Computed values

Formula, Space group, Functional, Optical absorption per unit volume of a small spherical particle in water between 400 and 700 nm [μm²/μm³], Optical absorption per unit volume of a small spherical particle in water between 700 and 1350 nm [μm²/μm³]
tetragonal BaGe₂Zn₂, I4/mmm, DFT (r2SCAN), 19, 4.6